Simulation summary

We ran DFT-PBEsol on the band of the O-H stretch of weakly hydrogen-bonded OH bonded to Si (the higher in wavenumber of 2 such; 2 modes per cell) at the reacting site after the step O-Ru(C5H5)* + HCOOH → O-Ru(O2CH)* + CpH (earlier: RuCp2 binds at O-H and loses Cp as CpH) on α-cristobalite SiO2(101) with a single-silanol density of 4.9 nm⁻² (A_cell = 1.6 nm²) (remark: not checked against measurements; the product may have lower forms) and found that its integrated IR absorption intensity per cell, polarised along the surface normal is 24 km/mol. When the band of the bend of CH bonded to two C and Hf (mixed with the rock of CH3 bonded to N; the 3rd highest in wavenumber of 6 such; 2 modes per cell) at the reacting site after the step Si-H* + HfCp(NMe2)3 → Si-Hf(C5H5)(NMe2)2* + HNMe2 on Si(100)-(2×1), with one H on each dimer atom (1.2 nm² cell) is calculated with rev-vdW-DF2 (remark: not checked against measurements; the product may have lower forms), the integrated IR absorption intensity per cell, polarised along the surface normal is 0.7 km/mol.